Calculated properties

Q: What does r2SCAN+SOC give for N-site Se (Se<sub>N</sub>) (site 2 of 2) in tantalum heminitride in P-31m (1 of 9 replaced)?
A: The density of states N(E) averaged over approximately E<sub>F</sub> ± 0.4 eV is 0.396 states/eV per atom.

Q: What does HSE give for As substituting for S (site 2 of 3) in NbW2S3Te3 in Cm (1 in 9)?
A: The density of states N(E) averaged over approximately E<sub>F</sub> ± 0.4 eV is 0.234 states/eV per atom.

Task: estimate the optB88-vdW result for Sr<sub>4</sub>Ca<sub>4</sub>La<sub>8</sub>In<sub>15</sub>Sn in R3m.
Answer: density of states N(E) averaged over approximately E<sub>F</sub> ± 0.4 eV 0.712 states/eV per atom

Q: What does GGA-PBEsol give for W-site Cd (Cd<sub>W</sub>) in trirutile WV<sub>2</sub>O<sub>6</sub> (1 of 4 replaced)?
A: The density of states N(E) averaged over approximately E<sub>F</sub> ± 0.4 eV is 0.494 states/eV per atom, the DOS spin polarization near E<sub>F</sub> is 65.44 %, the net spin magnetization integrated over the cell is 11.94 μB and the largest atomic spin magnetic moment is 1.258 μB.

Task: estimate the optB88-vdW result for Ir-site Pb (Pb<sub>Ir</sub>) in IrCuAl<sub>2</sub> in Cmme (12.5% Pb substitution).
Answer: density of states N(E) averaged over approximately E<sub>F</sub> ± 0.4 eV 0.275 states/eV per atom

Q: What does r2SCAN+SOC give for HgInCl in I4/mmm?
A: The density of states N(E) averaged over approximately E<sub>F</sub> ± 0.4 eV is 0.081 states/eV per atom.

Q: What does HSE12 give for neutral Ca on the In site (Ca<sub>In</sub>) in CaInGe in P6<sub>3</sub>/mmc (cell size N<sub>atoms</sub> = 36)?
A: The density of states N(E) averaged over approximately E<sub>F</sub> ± 0.4 eV is 0.095 states/eV per atom.

Task: estimate the GGA-PBEsol result for La8P4S3 in C2/m.
Answer: density of states N(E) averaged over approximately E<sub>F</sub> ± 0.4 eV 0.590 states/eV per atom

Task: estimate the GGA-PBEsol result for S-site Se (Se<sub>S</sub>) (4-fold site) in Pd<sub>3</sub>S<sub>8</sub> in R-3 (1 of 24 replaced).
Answer: density of states N(E) averaged over approximately E<sub>F</sub> ± 0.4 eV 0.498 states/eV per atom

Q: What does HSE give for Sr<sub>2</sub>NiCuAs<sub>2</sub> in P-6m2 (remark: doubtful)?
A: The density of states N(E) averaged over approximately E<sub>F</sub> ± 0.4 eV is 0.227 states/eV per atom.

Q: What does OFR2 give for a neutral missing Si atom (Va<sub>Si</sub>) in vanadium disilicide in I4/mmm (cell size N<sub>atoms</sub> = 27)?
A: The density of states N(E) averaged over approximately E<sub>F</sub> ± 0.4 eV is 0.558 states/eV per atom.

Q: What does r²SCAN give for Ge substituting for In in ScIn2Hf4N7 in C2/m (1 in 4)?
A: The density of states N(E) averaged over approximately E<sub>F</sub> ± 0.4 eV is 0.168 states/eV per atom.

Q: What does DFT-LDA give for As substituting for Si in Mg2Si in Pnma (1 in 16)?
A: The density of states N(E) averaged over approximately E<sub>F</sub> ± 0.4 eV is 0.215 states/eV per atom.

Q: What does GGA-PBEsol give for TaNi7 in P-6m2?
A: The density of states N(E) averaged over approximately E<sub>F</sub> ± 0.4 eV is 1.438 states/eV per atom.

Task: estimate the TASK result for Nb<sub>5</sub>Se<sub>4</sub> in I4/m.
Answer: density of states N(E) averaged over approximately E<sub>F</sub> ± 0.4 eV 0.484 states/eV per atom

Q: What does r²SCAN give for C substituting for N (site 1 of 2) in Ti4GeN3 in P63/mmc (5.56% C)?
A: The density of states N(E) averaged over approximately E<sub>F</sub> ± 0.4 eV is 0.433 states/eV per atom.

Q: What does GGA-PBEsol give for Y<sub>5</sub>Ir<sub>2</sub>Sb in I4/mcm?
A: The density of states N(E) averaged over approximately E<sub>F</sub> ± 0.4 eV is 0.865 states/eV per atom, the shear modulus (VRH average) is 25.27 GPa, the E<sub>VRH</sub> is 67.70 GPa, the c<sub>11</sub> is 107.2 GPa, the c<sub>12</sub> is 65.39 GPa and the c<sub>13</sub> is 57.23 GPa.

Q: What does HSE give for Ga-site Cd (Cd<sub>Ga</sub>) in ordered LaGa<sub>0.5</sub>Al<sub>2.5</sub> in Amm2 (1 of 4 replaced)?
A: The density of states N(E) averaged over approximately E<sub>F</sub> ± 0.4 eV is 0.297 states/eV per atom.

Task: estimate the MS-PBEl result for a neutral Ca vacancy in Ca2PtAl3 in P63/mmc (36-atom cell).
Answer: density of states N(E) averaged over approximately E<sub>F</sub> ± 0.4 eV 0.377 states/eV per atom

Q: What does AM05 give for Rh-site Ag (Ag<sub>Rh</sub>) (6-fold site) in Yb<sub>4</sub>Rh<sub>7</sub>Sb<sub>6</sub> in Im-3m (1 of 14 replaced)?
A: The density of states N(E) averaged over approximately E<sub>F</sub> ± 0.4 eV is 0.385 states/eV per atom.

Q: What does v2-sregTM give for Ti<sub>2</sub>PdIn in P4/mmm?
A: The density of states N(E) averaged over approximately E<sub>F</sub> ± 0.4 eV is 1.175 states/eV per atom.

Q: What does HSE12+SOC give for 211 MAX phase Nb<sub>2</sub>AlC?
A: The density of states N(E) averaged over approximately E<sub>F</sub> ± 0.4 eV is 0.266 states/eV per atom.

Q: What does r²SCAN give for Pd<sub>2</sub>Co<sub>3</sub>NiSn<sub>8</sub> in P1?
A: The density of states N(E) averaged over approximately E<sub>F</sub> ± 0.4 eV is 0.564 states/eV per atom and the mixing energy relative to PdNi<sub>2</sub>Sn<sub>4</sub> and PdCo<sub>2</sub>Sn<sub>4</sub> in the C2/m structure is -1.860 meV per atom.

Task: estimate the v2-sregTM result for Bi substituting for S (site 4 of 4) in WVS2Se2 in P1 (1 in 8) (remark: doubtful: the cells may differ in a second way, such as a distortion that only some of them made, so their differences needn't come from the stated change).
Answer: density of states N(E) averaged over approximately E<sub>F</sub> ± 0.4 eV 0.519 states/eV per atom

Q: What does DFT-LDA give for In<sub>5</sub>Te<sub>2</sub>Se<sub>2</sub>S in R3m?
A: The density of states N(E) averaged over approximately E<sub>F</sub> ± 0.4 eV is 0.400 states/eV per atom.

Q: What does r2SCAN+D3(BJ) give for a neutral Ti vacancy in TiPd5Sb in P4/mmm (28-atom cell)?
A: The density of states N(E) averaged over approximately E<sub>F</sub> ± 0.4 eV is 0.335 states/eV per atom.

Q: What does GGA-PBEsol give for neutral Zn on the Pt site (Zn<sub>Pt</sub>) in HfPtNiZn in F-43m (cell size N<sub>atoms</sub> = 32)?
A: The density of states N(E) averaged over approximately E<sub>F</sub> ± 0.4 eV is 0.561 states/eV per atom.

Task: estimate the GGA-PBEsol result for Zn-site Cu (Cu<sub>Zn</sub>) (14-fold site) in Ir<sub>4</sub>Zn<sub>3</sub>Si in I4/mmm (1 of 12 replaced).
Answer: density of states N(E) averaged over approximately E<sub>F</sub> ± 0.4 eV 0.389 states/eV per atom

Task: estimate the r²SCAN result for cobalt monotelluride in P4/nmm.
Answer: density of states N(E) averaged over approximately E<sub>F</sub> ± 0.4 eV 0.835 states/eV per atom

Task: estimate the v2-sregTM result for La-site Y (Y<sub>La</sub>) in LaZnAl in P4/nmm (12.5% Y substitution).
Answer: density of states N(E) averaged over approximately E<sub>F</sub> ± 0.4 eV 0.799 states/eV per atom

Q: What does TM give for Y<sub>3</sub>Ir in Pnma?
A: The density of states N(E) averaged over approximately E<sub>F</sub> ± 0.4 eV is 1.053 states/eV per atom.

Task: estimate the PBEsol+U result for Mg<sub>6</sub>CrMnO<sub>8</sub> in P4/mmm.
Answer: density of states N(E) averaged over approximately E<sub>F</sub> ± 0.4 eV 0.051 states/eV per atom, DOS spin polarization near E<sub>F</sub> 85.75 % and largest atomic spin magnetic moment 4.572 μB